Computed values

With scalar-relativistic LDA, we obtain for an isolated pair of neutral Br and Tc atoms (lowest electronic state found, relative to the separate atoms) (remark: not checked against measurements) a V(r = 1.3 Å) of 43.18 eV, a V(r = 1.4 Å) of 26.38 eV, a V(r = 1.5 Å) of 15.61 eV, a V(r = 1.6 Å) of 8.316 eV, a V(r = 1.8 Å) of 0.098 eV and a V(r = 2 Å) of -3.142 eV. Calculations on an isolated system of one neutral helium atom and one neutral barium atom (lowest-lying state found, measured from the free-atom dissociation limit) with scalar-relativistic Hartree-Fock (remark: not checked against measurements) yield a V(r = 0.35 Å) of 676.0 eV, a V(r = 0.4 Å) of 492.4 eV, a V(r = 0.45 Å) of 370.9 eV, a V(r = 0.5 Å) of 286.0 eV, a V(r = 0.6 Å) of 176.1 eV and a V(r = 0.7 Å) of 111.1 eV. Calculations on an isolated system of one neutral selenium atom and one neutral lead atom (lowest-lying state found, measured from the free-atom dissociation limit) with scalar-relativistic Hartree-Fock (remark: not checked against measurements; lacks spin-orbit coupling, which matters here) yield a V(r = 1.1 Å) of 155.5 eV, a V(r = 1.2 Å) of 100.7 eV, a V(r = 1.3 Å) of 66.00 eV, a V(r = 1.4 Å) of 43.32 eV, a V(r = 1.5 Å) of 28.13 eV and a V(r = 1.6 Å) of 17.80 eV. With scalar-relativistic Hartree-Fock, we obtain for an isolated system of one neutral titanium atom and one neutral strontium atom (lowest-lying state found, measured from the free-atom dissociation limit) (remark: not checked against measurements) a V(r = 0.25 Å) of 8871.1 eV, a V(r = 0.3 Å) of 5844.8 eV, a V(r = 0.35 Å) of 4051.0 eV, a V(r = 0.4 Å) of 2776.3 eV, a V(r = 0.45 Å) of 1969.2 eV and a V(r = 0.5 Å) of 1446.5 eV.